Calculated properties

low-cristobalite SiO2(101) carrying 4.9 surface-bound NH2 species per nm², Mo(CO)6 adsorbed, simulation cell cross-section 1.63 nm²; transition-state theory on optB88-vdW//r²SCAN+rVV10 (remark: not checked against measurements; the slab has a lower form; the surface is metastable, as it has a lower form); Arrhenius activation energy Ea,des for desorption of the intact molecule, T = 250 °C: 0.51 eV; log10 of the molecular desorption rate constant in s⁻¹ at 150 °C: 10.5; log10 of the molecular desorption rate constant in s⁻¹ at 250 °C: 11.7; log10 of the molecular desorption rate constant in s⁻¹ at 350 °C: 12.5; log10 of the molecular desorption rate constant in s⁻¹ at 450 °C: 13.0
amorphous HfO2 with 6.7 × 10¹⁴ F atoms/cm², MoO2Cl2 adsorbed on a full inhibitor layer of butanethiol (bound by BuSH + F* → C4H9S* + HF; 4.2 per nm²), simulation cell cross-section 1.19 nm²; transition-state theory on HSE06-D3(BJ)//r²SCAN+rVV10 (remark: not checked against measurements; one patch of a glass that a learned potential made; the slab has a lower form; with estimated vibrations); Arrhenius activation energy Ea,des for desorption of the intact molecule, T = 400 °C: 1.11 eV; log10 of the molecular desorption rate constant in s⁻¹ at 250 °C: 7.3; log10 of the molecular desorption rate constant in s⁻¹ at 400 °C: 9.7; log10 of the molecular desorption rate constant in s⁻¹ at 550 °C: 11.2
bare ruthenium(0001), bis(cyclopentadienyl)dimethylhafnium adsorbed on a full inhibitor layer of bis(dimethylamino)dimethylsilane (bound by SiMe2(NMe2)2 → SiC6H17N2* + ½ H2; 1.9 per nm²), simulation cell cross-section 1.57 nm²; transition-state theory on r²SCAN+rVV10 (remark: not checked against measurements; with estimated vibrations); Arrhenius activation energy Ea,des for desorption of the intact molecule, T = 250 °C: 0.57 eV; log10 of the pre-exponential factor for molecular desorption in s⁻¹ at 250 °C: 17.8; log10 of the molecular desorption rate constant in s⁻¹ at 150 °C: 11.0; log10 of the molecular desorption rate constant in s⁻¹ at 250 °C: 12.3
adsorbate-free amorphous Al2O3, tricarbonyl(trimethylenemethane)ruthenium adsorbed on a full inhibitor layer of aniline (bound by aniline → C6H6N* + H*; 2.7 per nm²), less one molecule per cell,, simulation cell cross-section 1.11 nm²; transition-state theory on HSE06-D3(BJ)//r²SCAN+rVV10 (remark: not checked against measurements; one patch of a glass that a learned potential made; with estimated vibrations); Arrhenius activation energy Ea,des for desorption of the intact molecule, T = 250 °C: 0.97 eV; log10 of the molecular desorption rate constant in s⁻¹ at 150 °C: 6.0; log10 of the molecular desorption rate constant in s⁻¹ at 250 °C: 8.2; log10 of the molecular desorption rate constant in s⁻¹ at 350 °C: 9.7